Calculated properties

| crystal | space group | system | functional | remark | result | observed |
|---|---|---|---|---|---|---|
| RbLi2H3 | P-3m1 | - | PBE0 | - | computed widest gap near the Fermi level 4.249 eV; computed gap between filled and empty levels 4.249 eV | - |
| GeSi2N4 | Cc | - | PBE+D3(BJ) | - | computed widest gap near the Fermi level 3.424 eV; computed gap between filled and empty levels 3.424 eV | - |
| CdHg2Zn2Te5 | Imm2 | neutral Te vacancy (next to 4 Zn), 30-atom cell | LDA | - | computed widest gap near the Fermi level 0.666 eV; computed gap between filled and empty levels 0.666 eV | - |
| Sn3Ge3N8 | R3 | neutral Ge vacancy, 28-atom cell | PBE | doubtful: the moment doesn't fit the electron count, so bands are partly filled on this k-mesh | computed widest gap near the Fermi level 0.209 eV; computed gap between filled and empty levels 0.000 eV | - |
| LiAlO2 | P41212 | Na substituting for Li, 1 in 8 | HSE06 | - | computed widest gap near the Fermi level 6.125 eV; computed gap between filled and empty levels 6.125 eV | - |
| tetragonal PdCs2Br4 | P4/mmm, no. 123 | S incorporated on the Br sublattice, 1 in 16 | PBEsol | - | computed widest gap near the Fermi level 0.735 eV; computed gap between filled and empty levels 0.106 eV | - |
| monoclinic Ga5InN6 | Cm, no. 8 | neutral In antisite on the Ga site (site 5 of 5), 36-atom cell | PBE | - | computed widest gap near the Fermi level 1.265 eV; computed gap between filled and empty levels 1.265 eV | - |
| defect chalcopyrite Ga2CdSe4 | - | - | vdW-DF2 | - | computed widest gap near the Fermi level 1.260 eV; computed gap between filled and empty levels 1.260 eV | band gap = 2.43 eV (single crystal, photoelectric measurements) |
| CdZnS2 | P3m1 | neutral Zn interstitial, 36-atom cell | HSE06@PBE | - | computed widest gap near the Fermi level 1.574 eV; computed gap between filled and empty levels 1.574 eV | - |
| cubic SrF2 | Fm-3m | Na substituting for Sr, 1 in 8 | HSE06 | - | computed widest gap near the Fermi level 8.285 eV; net spin moment of the cell 1 μB; largest spin moment on one atom 0.110 μB | - |
| monoclinic Hg2Cd3S4Se | Cm, no. 8 | neutral Se antisite on the S site (site 3 of 4), 30-atom cell | HSE06 | - | computed widest gap near the Fermi level 0.916 eV; computed gap between filled and empty levels 0.916 eV | - |
| triclinic Ga3In5Se5S3 | P1, no. 1 | neutral Se antisite on the In site (site 5 of 5), 32-atom cell | PBE+D3(BJ) | - | computed widest gap near the Fermi level 0.346 eV; computed gap between filled and empty levels 0.346 eV | - |
| ferroelectric orthorhombic HfO2 | - | - | AM05 | - | computed widest gap near the Fermi level 4.305 eV; computed gap between filled and empty levels 4.305 eV | HfO2 (phase not stated): band gap = 5.6 eV (approximate, gate dielectric) |
| trigonal In2Al3YN6 | P3m1, no. 156 | - | HSEsol | - | computed widest gap near the Fermi level 2.178 eV; computed gap between filled and empty levels 2.178 eV | - |
| rhombohedral Mg2GeSiO6 | R3, no. 146 | neutral vacant O site (site 2 of 2), 40-atom cell | PBEsol | - | computed widest gap near the Fermi level 2.868 eV; computed gap between filled and empty levels 2.868 eV | - |
| In3Ga3PAs5 | P3m1 | - | HSE03 | - | computed widest gap near the Fermi level 0.271 eV; computed gap between filled and empty levels 0.271 eV | - |